Calculations on a C atom (bonded to H and 2 C; one of 2 alike) of intact adsorbed MgCp2 on NiSi(010) (clean surface, Pnma indexing, b = shortest axis) (adsorbed at a surface density of 0.89 × 10¹⁴ per cm²) with r2SCAN ΔSCF on r2SCAN+rVV10 geometries (remark: not checked against measurements; the thin slab distorts; the surface is metastable, as it has a lower form; partly dissociated, with a bond stretched by over 18%; at best metastable, as a reacted form is lower) yield a core-level C 1s binding-energy shift (relative to C bonded to H, 2 C and Mg in gaseous MgCp2, after adding the adsorbate-free surface's work function) of -0.85 eV, an initial-state part of the C 1s shift (relative to C bonded to H, 2 C and Mg in gaseous MgCp2, after adding the adsorbate-free surface's work function) of 1.57 eV and a final-state (screening) part of the C 1s shift (relative to C bonded to H, 2 C and Mg in gaseous MgCp2, after adding the adsorbate-free surface's work function) of -2.42 eV. Calculations on a nearest-neighbor V$_{O}$–In$_{Hf}$ pair in monoclinic HfO$_2$ in P2$_1$/c (charge 0, spin 1/2, on the O site with 3 Hf at a mean 2.08 Å, about C1 symmetry, nucleus: O with 2 Hf at 2.01 to 2.09 Å and 1 In at 2.12 Å, 2.12 Å from the atom with the most spin) with HSE06 (remark: this charge is never the stable one) yield a principal component of A(¹⁷O) with the smallest absolute value of -34.9 MHz, an intermediate-magnitude principal value of the ¹⁷O hyperfine tensor of -35.0 MHz, a largest-magnitude principal value of the ¹⁷O hyperfine tensor of -55.2 MHz and a core contribution to the ¹⁷O Fermi contact term of 5.00 MHz. With PBEsol on rescaled r2SCAN geometries, we obtain for a freestanding 0.7-nm-thick (10-10)-oriented thin film of Ru in P6$_3$/mmc (6-layer slab, Ru-terminated on both sides with an as-cut outer interlayer spacing of 0.78 Å, ordered N adlayer on the top surface at 8.7 atoms/nm², transport along [1-210] at 300 K) (remark: not checked against measurements; functionals differ widely on its moments) a ballistic conductance per unit width at E − E$_F$ = -0.2 eV of 9.60 G₀/nm, a ballistic conductance per unit width at E − E$_F$ = -0.1 eV of 10.9 G₀/nm, a ballistic conductance per unit width at E − E$_F$ = +0.1 eV of 11.8 G₀/nm and a ballistic conductance per unit width at E − E$_F$ = +0.2 eV of 11.9 G₀/nm. With r2SCAN-D4//ωB97X-D3(BJ), we obtain for gaseous Li(O2CH) (name: (formato)lithium) (remark: not checked against measurements) an IE_ad (rearranged cation structure) of 9.14 eV.